Simulation summary

At the rev-vdW-DF2 level, OH on clean ZrN(100) (coverage 0.73 × 10¹⁴ cm⁻², molecular state) (remark: the program warned about an electronic state) shows a length of the shortest adsorbate-to-surface O-Zr bond of 1.99 angstrom.